gas-phase dissociation MoCl3(NEtMe) → MoCl2(NEtMe) + Cl by B2GP-PLYP-D3(BJ)//ωB97X-D3(BJ) (remark: not checked against measurements) → bond dissociation energy at 0 K 3.54 eV
fluorinated (10-10) facet of wurtzite-phase ZnO carrying 11.9 F per square nanometre, reaction Zn* + 2 F* + 2 HNMe2(g) → Zn vacancy + Zn(NMe2)2(g) + 2 HF(g) at a top Zn atom (originally bonded to 4 F and 1 O), 1.34 nm² cell by r2SCAN+rVV10 (remark: this method missed its lab check on which materials etch; the last uptake includes an O atom's return to its site; the surface is metastable, as it has a lower form) → overall reaction energy per atom removed 4.00 eV
a-Ga₂O₃, O atom (bonded to 3 Ga; 2.39 Å from the defect) at interstitial H (charge -1; as H on metal; nearest metals Ga at 1.6 Å, Ga at 1.9 Å, Ga at 2.8 Å, Ga at 2.9 Å and Ga at 2.9 Å) by DFT (r2SCAN) (remark: such values missed their lab check; a learned potential made the glass; usually not the lowest form at this charge) → quadrupole coupling C_Q of ¹⁷O 5.94 MHz, field-gradient asymmetry η 0.41
isolated neutral Cs–Hg diatomic system, lowest electronic state found, relative to the separate atoms by scalar-relativistic LDA (remark: not checked against measurements) → interaction energy (2.6 Å apart) 1.246 eV, interaction energy (2.8 Å apart) 0.584 eV, interaction energy (3 Å apart) 0.188 eV, interaction energy (3.25 Å apart) -0.067 eV, interaction energy (3.5 Å apart) -0.175 eV, interaction energy (3.75 Å apart) -0.208 eV
Li₃Zn₂Sn₄ [P6₃/mmc], r2SCAN structure by LAK + Boltzmann transport with a constant mean free path (remark: not checked against measurements) → transverse orbital magnetoresistance Δρ/ρ (averaged over three axes, with field times mean free path at 100 T nm) 3.5 %, transverse orbital magnetoresistance Δρ/ρ (averaged over three axes, with field times mean free path at 1000 T nm) 65 %, longitudinal orbital magnetoresistance Δρ/ρ (averaged over three axes, with field times mean free path at 100 T nm) 1.1 %, longitudinal orbital magnetoresistance Δρ/ρ (averaged over three axes, with field times mean free path at 1000 T nm) 13 %
CH₃Cl/W(110) by optB88-vdW//rev-vdW-DF2 (remark: the same calculation in rev-vdW-DF2 missed its lab check on binding energies) → harmonic free energy of adsorption at 10 Pa (200 °C) 0.42 eV, harmonic free energy of adsorption at 10 Pa (300 °C) 0.63 eV, harmonic free energy of adsorption at 10 Pa (400 °C) 0.84 eV
the second transition state in the aqueous cleavage of the Si-Si bond of Si(SiH3)F2-SiH3 (a cluster model of silicon) by NH3, 3 further explicit waters, etchant at 1 mol/L, associative path; at this point: Si-Si breaks by B3LYP-D4/C-PCM → Si-Si distance (bond to the leaving group) 3.215 Å, magnitude of the imaginary frequency 115 cm-1
Ti vacancy in amorphous Ti₄₂C₁₇N₄₁, mean over sites by DFT (r2SCAN) (remark: not checked against measurements; a learned potential made the glass; sites were chosen for an easy hop of the host's atom) → barrier for a neighbouring Ti atom to hop in 1.41 eV
zirconium dioxide (ZrO₂) [Pca2₁], substitutional Sn on the Zr site (Sn(Zr)) by r2SCAN with HSE06 band edges (remark: such peaks were too low in GaN) → emission peak if radiative (hole capture at charge -2) 3.06 eV
PF₅ adsorbed on the hydroxylated α-Al₂O₃ (0001) surface (15.3 bridging OH nm⁻²), coverage 0.73 per nm², intact by ωB97M-V//r2SCAN+rVV10 (remark: not checked against measurements; at best metastable, as a reacted form is lower in r2SCAN+rVV10; a bond of the surface opens) → adsorption energy (negative if bound) -1.24 eV
gas-phase dissociative electron attachment e⁻ + TiCl3(NHMe) → TiCl2(NHMe)⁻ + Cl by PBE0-D3(BJ)//ωB97X-D3(BJ) (remark: not checked against measurements) → thermochemical threshold energy at 0 K 2.89 eV
Ru(0001) with 1 ML of H in fcc sites, N atom (in C6H18N3Sn; bonded to 2 C and Sn, and to Ru of the surface) of reacted Sn(NMe2)4 (split into C6H18N3Sn (on Ru) and C2H7N (with H from the slab, with no bond to the surface)), coverage 0.99 per nm² by r2SCAN ΔSCF on r2SCAN+rVV10 geometries (remark: not checked against measurements; other products may be lower) → core-level N 1s binding-energy shift (relative to N bonded to 2 C and Sn in gaseous Sn(NMe2)4, after adding the adsorbate-free surface's work function) -0.87 eV, initial-state part of the N 1s shift (relative to N bonded to 2 C and Sn in gaseous Sn(NMe2)4, after adding the adsorbate-free surface's work function) 1.74 eV, final-state (screening) part of the N 1s shift (relative to N bonded to 2 C and Sn in gaseous Sn(NMe2)4, after adding the adsorbate-free surface's work function) -2.61 eV
polar orthorhombic hafnia [Pca2₁], substitutional Ti on the Hf site (Ti(Hf)), net spin 0 μB at charge 0 and 1 μB at charge -1 by HISS (remark: such values missed their lab check) → relaxation energy (charge 0, from the geometry of charge -1) 1.17 eV, Huang Rhys factor (charge 0, from the geometry of charge -1) 22, effective phonon energy (charge 0, along the 0/-1 configuration coordinate) 47 meV, relaxation energy (charge -1, from the geometry of charge 0) 1.24 eV, Huang Rhys factor (charge -1, from the geometry of charge 0) 25, effective phonon energy (charge -1, along the 0/-1 configuration coordinate) 44 meV
beta-Si3N4 [P63/m], interstitial H, charge +1, C3 symmetry, local vibrational mode: the 2nd highest of 3, a bend or wag of H across its bond to N, 2-fold degenerate by DFT (r2SCAN) → share of the mode's kinetic energy (on the defect's H) 0.93, share of the mode's kinetic energy (on an N 1.08 Å from the defect's H) 0.04
reaction Mo((CH3)3CN)2(NH)* → Mo((CH3)3CN)2* + NH* on Mo/N-terminated β-Mo2N(001) by rev-vdW-DF2 (remark: this method missed its lab check) → activation barrier from the adsorbed reactant 1.08 eV
gaseous HfCl(NMe2)2⁻, singlet, anion of: chlorobis(dimethylamido)hafnium by ωB97X-D3(BJ) → Hf-Cl distance 2.425 Å, Hf-N distance (center to ligand) 2.065 Å, smallest Cl-Hf-N angle 125 degrees, largest Cl-Hf-N angle 129 degrees, N-Hf-N angle 106 degrees